DFT results

We ran HSE03 on Ir$_4$Ni$_5$ in I4/mmm and found that its density of states within about 0.2 eV of the Fermi energy is 1.035 states/eV per atom.

We ran PBEsol on a neutral Si vacancy in SrCaSiO$_4$ in P2$_1$/m (relative to the pure elements, supercell of 28 atoms) and found that its E$_f$ is 11.16 eV.